DFT results

* rhombohedral Al2 Ni7 Y3 (space group R-3m, No. 166): r²SCAN (remark: metallic, and in good metals electrons carry most of the heat) bulk/shear modulus ratio 2.10, longitudinal wave velocity 5.62 km/s, vt 3.03 km/s, Debye sound velocity vD 3.39 km/s, θD 410 K, minimal lattice thermal conductivity (k_min) 1.1 W/m-K
* tetragonal Ga2 La1 Zn2 (space group I4/mmm, No. 139): r²SCAN (remark: metallic, and in good metals electrons carry most of the heat) bulk/shear modulus ratio 1.52, longitudinal wave velocity 4.65 km/s, vt 2.75 km/s, Debye sound velocity vD 3.05 km/s, θD 337 K, minimal lattice thermal conductivity (k_min) 0.78 W/m-K
* cubic Al2 Cl1 F25 Sr10 (space group Fd-3m, No. 227): r²SCAN bulk/shear modulus ratio 2.02, longitudinal wave velocity 5.35 km/s, vt 2.92 km/s, Debye sound velocity vD 3.26 km/s, θD 398 K, minimal lattice thermal conductivity (k_min) 1.0 W/m-K
* monoclinic Ba1 Mn3 O6 (space group C2/m, No. 12): r2SCAN+U (remark: metallic, and in good metals electrons carry most of the heat) bulk/shear modulus ratio 1.95, longitudinal wave velocity 6.32 km/s, vt 3.49 km/s, Debye sound velocity vD 3.89 km/s, θD 509 K, minimal lattice thermal conductivity (k_min) 1.4 W/m-K